Simulation summary

* cubic Ir3Pd (space group Pm-3m, #221): DFT (PBEsol) B0 339 GPa